Simulation summary

Task: estimate the HSE result for a neutral C vacancy (next to 2 Ta, 2 Ti and 2 W) in Ta2WTiC4 (Cmmm) (32-atom cell, from the pure elements) (remark: doubtful: it includes the strain energy of another functional's geometry).
Answer: formation energy E_f -0.2 eV

Q: What does mBEEF give for a neutral Li-on-Te antisite (next to 2 Bi, 3 Li and 1 Y) in Li2YBiTe4 (P2/m) (32-atom cell, from the pure elements) (remark: doubtful: it includes the strain energy of another functional's geometry)?
A: The formation energy E_f is 1.3 eV.

Task: estimate the PET-OMat-S (machine-learned potential) result for a neutral Bi interstitial in Y4BiAs2Se (P2/m) (32-atom cell, from the pure elements).
Answer: formation energy E_f 3.3 eV

Q: What does r2SCAN+rVV10 give for neutral interstitial Cu (Cu(i)) in Ag2MnGeS4 (I-4, No. 82) (32-site supercell, all Δμ = 0 relative to the elemental phases)?
A: The formation energy E_f is 1.5 eV.

Q: What does LDA give for neutral interstitial H (H(i)) in Sr3Fe2O4Cl2 (I4/mmm, No. 139) (33-site supercell, all Δμ = 0 relative to the elemental phases) (remark: doubtful: it includes the strain energy of another functional's geometry)?
A: The formation energy E_f is 0.9 eV.

Task: estimate the PET-OMat-S (machine-learned potential) result for a neutral H interstitial in PtNi3 (Cmmm) (32-atom cell, Ni-rich).
Answer: formation energy E_f 0.4 eV

Q: What does GGA-PBEsol give for a neutral Al vacancy (next to 1 P and 3 Sb) in GaAl4PSb4 (Cm) (30-atom cell, from the pure elements) (remark: doubtful)?
A: The formation energy E_f is 2.8 eV.

Task: estimate the r2SCAN+rVV10+SOC result for a neutral Rh monovacancy (V(Rh)) (next to 9 Rh and 3 W) in WRh5 (P-62m, No. 189) (36-atom supercell, W-rich conditions).
Answer: formation energy E_f 1.6 eV